An interstitial hydrogen atom in hafnon (hafnium(IV) silicate) (charge -1, C2h symmetry, atom: the defect's H, with 2 Si as neighbours) was studied in r²SCAN, where its angle between two H–Si bonds at the central hydrogen atom equals 180 degrees.

A pair made of an interstitial hydrogen atom and a nitrogen monovacancy in beta-trisilicon tetranitride (charge +2, Cs symmetry, atom: the defect's H, with 2 Si as neighbours) was studied in r²SCAN, where its angle between two H–Si bonds at the central hydrogen atom equals 136 degrees.